First-principles data

Task: estimate the HSE06 hybrid DFT result for barium tellurite [P2_1/m].
Answer: total (electronic + ionic) dielectric constant 15.9
In experiments on BaTeO3 (phase not stated), the static permittivity is 10 (ceramic, microwave frequency).

Task: estimate the HSEsol result for ZnAl2GeN4 [I-42m].
Answer: total (electronic + ionic) dielectric constant 8.5

Q: What does HSE06 hybrid DFT give for ordered MgTe0.75Se0.25 [P-4m2]?
A: The total (electronic + ionic) dielectric constant is 7.2.

Task: estimate the r2SCAN meta-GGA result for Sn3WO6 [C2/c].
Answer: total (electronic + ionic) dielectric constant 28.8

Task: estimate the r2SCAN meta-GGA result for SrTaF7 [P2_1/m].
Answer: total (electronic + ionic) dielectric constant 8.3

Task: estimate the r2SCANh result for langasite-type BNGS.
Answer: total (electronic + ionic) dielectric constant 12.2

Task: estimate the r2SCAN+rVV10 result for Na2HgI4 [I-42m].
Answer: total (electronic + ionic) dielectric constant 7.4

Task: estimate the r2SCANh result for calcium thiogallate [Fddd].
Answer: total (electronic + ionic) dielectric constant 10.0
Experiment gives it a static permittivity of 15 (orthorhombic).